Within r2SCAN+rVV10, CsBSe2 in C2/c, no. 15 is found to have a Cs 5p electron count per atom (filled states) of 6.0, a centre of gravity of the occupied Cs 5p states with respect to the top of the valence band of -8.40 eV, a B 2p electron count per atom (filled states) of 2.3, a Se 4p electron count per atom (filled states) of 4.5 and a centre of gravity of the occupied Se 4p states with respect to the top of the valence band of -2.35 eV.